Simulation summary

crystal	space group	case	theory	remark	result
silicon carbide (SiC)	P6₃mc, hexagonal	W substituting for Si at an a-type threading edge dislocation (TED), 4H polytype, Burgers vector 1/3⟨11-20⟩, line along [0001], glide plane (1-100), lowest core structure found, one defect per 10.1 Å of line	HSE06 on r²SCAN geometries	not checked against measurements	most stable charge state at the dislocation core with the Fermi level at mid-gap 0.00 e; most stable charge state in the bulk with the Fermi level at mid-gap 1 e; +1/0 charge-state transition energy at the dislocation core, referenced to the bulk valence band edge 1.26 eV; 0/-1 charge-state transition energy at the dislocation core, referenced to the bulk valence band edge 1.63 eV; +2/+1 charge-state transition energy in the bulk crystal, away from the dislocation, referenced to the bulk valence band edge 1.02 eV; +1/0 charge-state transition energy in the bulk crystal, away from the dislocation, referenced to the bulk valence band edge 1.68 eV
H-terminated Si(001)-(2×1) except at the reaction site	-	reaction SiH2Br2(g) → SiH2Br* + Br* (dissociative adsorption) at neighbouring atoms of two dimers in one row (bare Si and bare Si), 2.36 nm² cell	HSE06-D3(BJ)//r²SCAN+rVV10	r2SCAN+rVV10 missed its lab check on barriers; a barrierless path may exist	activation barrier from the adsorbed state -0.01 eV; ΔE‡ measured from the infinitely separated reactants -0.70 eV; reverse barrier 2.19 eV; overall activation energy, largest rise from any state to a later one 0.00 eV
indium gallium oxide (amorphous, 1 In per 1 Ga)	-	O atom (bonded to 2 In and 1 Ga; 3.45 Å from the defect) at an O vacancy (charge +2; the missing O was bonded to 1 In and 2 Ga; nearest metals Ga at 2.2 Å, Ga at 2.3 Å, In at 2.5 Å, Ga at 2.8 Å and Ga at 3.6 Å)	LAK on r²SCAN geometries	such values missed their lab check; a learned potential made the glass	nuclear quadrupole coupling constant C_Q of ¹⁷O 4.24 MHz
monoclinic zirconia	P2₁/c, monoclinic	defect pair of an O self-interstitial and a Ti substitutional on Zr, charge +1, spin 1/2, about C1 symmetry, nucleus: Zr with 8 O at 2.05 to 2.78 Å, 2.78 Å from the atom with the most spin	PBEsol on HSE06 geometries	-	⁹¹Zr nuclear quadrupole coupling constant (NQCC) -38.3 MHz; atomic spin population (Voronoi partitioning) 0.000 electrons
aqueous cleavage of the Si-N bond of Si(SiH3)(NH2)2-NHSiH3 (a cluster model of silicon-rich nitride) by HF with H3O⁺	-	3 further explicit waters, etchant at 1 mol/L, its parts already together, associative path	r²SCAN-D4/SMD//B3LYP-D4	this method missed its lab check; the change with temperature is unreliable; probably overstates the barrier, as another protonated group would leave first; ωB97M-V's Si-N barriers are far below those from measured etch rates	log10 of the per-bond transition state theory rate in s⁻¹ at 80 °C with 1 M preformed etchant complex 7.4
N2 adsorbed on Mo(110) precovered with 2.7 CH2CHCH2 per nm²	-	1.12 nm² cell	optB88-vdW//rev-vdW-DF2	the same calculation in rev-vdW-DF2 missed its lab check on clean surfaces	adsorbate binding energy (negative = attractive) -1.59 eV; weakening of adsorption relative to the clean surface (positive if weaker) -0.09 eV
cubic Y2O3	Ia-3	Ca on Y's site next to Ge on Y's site, charge +1, spin 1/2, on the Y site with 6 O at a mean 2.28 Å and the Y site with 6 O at a mean 2.28 Å, about C1 symmetry, nucleus: Y with 6 O at 2.19 to 2.43 Å, 2.29 Å from the atom with the most spin	HSE06	-	atomic spin population (Voronoi partitioning) -0.007 electrons; s contribution to the site's PAW-sphere spin magnetisation -0.001 electrons; p-orbital spin population in the atom's PAW sphere -0.005 electrons; integrated d spin density inside the atomic PAW sphere -0.008 electrons; N_f↑ − N_f↓ in the atom's PAW sphere 0.001 electrons
amorphous In-Ga-Zn oxide (In:Ga:Zn = 2:3:1)	-	O atom (bonded to 4 In; 2.94 Å from the defect) at an O vacancy (charge 0; the missing O was bonded to 3 In; nearest metals In at 1.8 Å, In at 2.0 Å, In at 2.5 Å, Zn at 3.4 Å and Ga at 3.5 Å)	r²SCAN	not checked against measurements; a learned potential made the glass; with the core hole its sign may differ	initial-state contribution to the O 1s binding energy shift from the average over O atoms in the defect-free film -0.35 eV; initial-state contribution to the O 1s binding energy shift, referenced to the same atom with no defect present 0.10 eV
low quartz (silica)	-	defect pair of a C substitutional on O and an As substitutional on Si, net spin 1 μB at charge 0 and 0 μB at charge -1	r²SCAN + one-dimensional multiphonon theory with HSE06 coupling	it has rearranged away from the named sites; depends on where the coupling is taken; such values missed their lab check badly, and real capture can be far faster	electron capture cross section by direct multiphonon emission at room temperature for the defect in charge state 0 1.6e-17 cm²
reaction Rh(EtCp)(cod)* + O* → Rh(cyclo[C(CHCH3)CHCHCHCH])(cod)* + OH* on Rh(211) precovered with 7.9 O per nm²	-	1.78 nm² cell, cod: 1,5-cyclooctadiene	harmonic transition-state theory on optB88-vdW//rev-vdW-DF2	the same calculation in rev-vdW-DF2 missed its lab check on clean surfaces' barriers; the layer rearranges into a higher form than its reference, and a lower one may exist; may be too fast, as any rise to the separated fragments isn't counted	common logarithm of the rate constant of the forward reaction in s⁻¹ per site, at 200 °C and unit coverages -2.4; common logarithm of the rate constant of the forward reaction in s⁻¹ per site, at 300 °C and unit coverages 0.1; common logarithm of the rate constant of the forward reaction in s⁻¹ per site, at 400 °C and unit coverages 1.9
aluminum (Al)	Fm3̄m, cubic	(111) cleavage through a layer of substitutional Ni on Al sites, 3.63 Ni per nm² or 1 per 4 primitive cells of the plane, neutral cell, cut between atomic planes 2.30 Å apart	PBEsol on rescaled r²SCAN geometries	not checked against measurements	relaxed cleavage energy (sum over both faces) 2.06 J/m^2
β-silicon nitride	P6₃/m, hexagonal	defect pair of a Mg substitutional on Si and a Hf substitutional on Si, charge -2, atom: N with 1 Si at 1.62 Å, 1 Hf at 1.89 Å and 1 Mg at 1.93 Å, 1.9 Å from the defect	r²SCAN ΔSCF	such values missed their lab check	N 1s binding energy shift with respect to the corresponding site in the pristine bulk -3.27 eV; N 1s core-level shift with respect to the site-averaged pristine bulk value -3.58 eV; N 1s initial-state CLS vs. the equivalent site in defect-free bulk -2.92 eV; final-state term of the N 1s CLS (referenced to the equivalent site in the defect-free bulk) -0.35 eV
hexagonal boron nitride	-	defect pair of the N vacancy and a C substitutional on B, at the measured lattice, charge +1, spin 1/2, about C2v symmetry, nucleus: N with 1 C at 1.32 Å and 2 B at 1.48 to 1.50 Å, 1.32 Å from the atom with the most spin, mean of 2 alike	r²SCAN on HSE06 geometries	-	¹⁴N nuclear quadrupole coupling constant 1.43 MHz; atomic spin population (Voronoi partitioning) 0.016 electrons
tantalum (Ta)	Im3̄m, cubic	kink in the [11̄1]-oriented step on the (110) surface, unreconstructed, from the vicinal (13 11 -4) surface with kinks 9.5 Å apart and terraces 9.6 Å wide	GGA-PBEsol	not checked against measurements; not converged with the slab's thickness or the k-mesh; depends on the convention for the step's length, here its perpendicular projection	kink energy of one of the two inequivalent kinks 182 meV
O vacancy near an interface of the HfO₂/SiO₂/Si(110) stack	-	1.5 Å into the amorphous HfO2 from interface 2, the first interface of SiO2 with HfO2, total charge +1, reaction: H in the O vacancy → the vacancy + H on a nearby anion	r²SCAN	one path at one site in one model; not checked against measurements	forward activation energy 2.47 eV; reverse barrier 0.27 eV; reaction energy, ΔE 2.20 eV
surface step Si₃H₈* + F* → SiH₃SiH₂SiH₂* + HF* on the Si/Ti-terminated (0001) face of Ti₅Si₃	-	-	harmonic transition-state theory on RPBE//rev-vdW-DF2	the program warned about an electronic state; a much lower path may exist; only an estimate, as no saddle converged	common logarithm of the rate constant of the forward reaction in s⁻¹ per site, at 200 °C and unit coverages -11.4; common logarithm of the rate constant of the forward reaction in s⁻¹ per site, at 300 °C and unit coverages -7.2; common logarithm of the rate constant of the forward reaction in s⁻¹ per site, at 400 °C and unit coverages -4.1